{"compound": "YZn(100) (Pm-3m) covered by VIr3(100) (Pm-3m)", "method": "r2SCAN+rVV10", "work of interfacial separation [J m⁻²]": 4.65, "shortest nearest-neighbour distance across the interface [Å]": 2.46, "work function of VIr3 minus that of YZn [eV]": 0.882}